Computed values

compound	symmetry	case	functional	remark	result	measured
Au1 K1 Se2	P4/mbm	-	DFT-r2SCAN	-	formation energy -0.7 eV/atom	-
chalcopyrite BeGeAs2	-	-	AMSET without the carriers' screening of phonons (r²SCAN's bands fitted to HSE06's, with spin-orbit coupling)	-	mobility of electrons at 900 K by AMSET 126 cm²/(V s); peak power factor with electrons at 900 K by AMSET 72.7 μW/(cm K²); Seebeck coefficient with 10¹⁹ electrons per cm³ at 900 K by AMSET -411 μV/K; peak figure of merit with electrons at 900 K for an assumed lattice 1.86; mobility of electrons at 900 K by AMSET along the second-best axis 148 cm²/(V s); rate at which polar phonons scatter electrons in the pure crystal at 900 K 27.7 per ps	-
Hg1 Mg1 Se1 Te1	R3m	-	r²SCAN+rVV10	-	density 5.88 g/cm³; energy above competing phases 98 meV/atom; cohesive energy 2.66 eV/atom	-
Ge1 O1	P2_12_12_1	-	DFT-HSE06	-	electronic permittivity 5.75; lowest optical vibration at Γ 38 cm⁻¹; highest vibration at Γ, with the longitudinal shift 668 cm⁻¹	-
Ag1 In3	R-3m	-	DFT-r2SCAN	-	formation energy 0.0 eV/atom	-
CaY2Ge4O12	Cmme	-	DFT-r2SCAN	-	electronic permittivity by r2SCAN 3.29	-
Al1 C2 Ti3	P6_3/mmc	-	DFT-PBEsol	-	phonon-limited resistivity at 300 K along the best direction 11.85 μΩ cm; ratio of the highest to the lowest resistivity by direction 5.20; phonon-limited resistivity at 77 K by Ziman's formula 1.00 μΩ cm; rise of the phonon-limited resistivity with temperature at 300 K 0.458 % per K; Drude lifetime of the electrons at 300 K 27.7 fs; plasma energy in PBEsol 3.30 eV	-
(001) Cu3 In1 Te4 surface	P-4m2	-	DFT-r2SCAN	-	surface energy 0.3 J/m2	-
Sc3AlO6	Cmc21	temperature: 300	DFT-PBEsol	-	lattice thermal conductivity along c at 300 K by the Boltzmann equation in PBEsol 5.72 W/(m K)	-
Al2 O4 Sr1	P6_3	-	DFT-r2SCAN	-	formation energy -3.3 eV/atom	Al2 O4 Sr1 (SOL-A): formation enthalpy = -559.4 kcal/mol (298 K)
Br2 La2 Pb1	P-3m1	-	HSEsol	-	calculated least direct gap 0.79 eV; calculated band gap with spin-orbit coupling 0.14 eV; density 6.04 g/cm³; energy above competing phases 22 meV/atom	-
(001) Ag1 Ge1 In1 S4 surface	I-4	-	r²SCAN+rVV10	-	surface energy 0.4 J/m2	-
MgAl2SiN4	Pmn21	-	rev-vdW-DF2	-	formation energy -1.4 eV/atom	-
chalcopyrite CaGeN2	-	-	r²SCAN+rVV10	-	density 4.50 g/cm³; energy above competing phases -142 meV/atom; cohesive energy 4.83 eV/atom	-
Ga3 Sn1 Sr2	Fmmm	-	DFT-r2SCAN	-	formation energy -0.6 eV/atom	-
P1 Pb1 S4 Tl1	Pnma	-	r²SCAN+rVV10	-	formation energy -0.6 eV/atom	-
Heusler Co2MnSb	Fm-3m	-	DFT-r2SCAN	-	width of the clear window above the lowest plasmon 0.12 eV; width of the hyperbolic range of photon energy 0.00 eV; chroma C* 6; lightness L* 75; redness a* -6; yellowness b* -3	-
Dy2YTaO7	Cmcm	-	DFT-HSE06	-	density 8.13 g/cm³; energy above competing phases 5 meV/atom	-
rhombohedral PrAlO3	-	-	DFT-HSE06	4f levels left out	calculated least direct gap 5.50 eV	-
Co2 Fe7	P-3m1	-	DFT-r2SCAN	-	volume 11 Å³/atom	-
Ir1 Se1 Sn1	P2_1/c	wavelength: 850, thickness: 800, diameter: 10, bias: 2.8, gap: HSE06, bands: hse06, shift: 0.19	HSE06, with r²SCAN's spin-orbit correction and a shift set by hand	with an input set by hand	calculated band gap in the photodiode 1.10 eV	-
Cd3 Se4 Zn1	P-43m	-	DFT-HSE06	-	calculated least direct gap 1.65 eV	-
Au2 Ba1 Cd3	C2/m	-	DFT-r2SCAN	-	calculated band gap 0.0 eV	-
Bi3 Te1	Pmm2	-	r²SCAN+rVV10	-	formation energy 0.0 eV/atom	-
Al4 Sr3 Zn1	P6_3mc	-	DFT-r2SCAN	-	bulk modulus 42 GPa	-
Ba1 Bi2 Cs1	Pmmm	-	DFT-r2SCAN	-	magnetic moment 0.0 μB/atom	-
(100) Cu3 P1 S1 Se3 surface	Cm	-	DFT-r2SCAN	may be polar	surface energy 0.4 J/m2	-
In2 N3 Ti5	R-3m	-	linear response in r²SCAN	-	electron-phonon coupling λ 0.53	-
C3 Hf1 Nb2	P-3m1	-	the Boltzmann equation for a metal (r²SCAN, scaled by Ziman's formula, with PBEsol's spin-orbit correction)	-	phonon-limited resistivity at 77 K by Ziman's formula in r2SCAN, with any correction for spin-orbit coupling 3.31 μΩ cm	-
RuSbS	P21/c	-	r²SCAN+rVV10	-	formation energy -0.6 eV/atom	-
Hf3 N4 Zr1	Pm-3m	-	DFT-r2SCAN	-	density 12.11 g/cm³; energy above competing phases 51 meV/atom; cohesive energy 7.38 eV/atom; states at Fermi level 0.31 per eV per atom	-
Sc3Mo4	R-3m	(11-20) surface	DFT-r2SCAN	-	surface energy 1.8 J/m2	-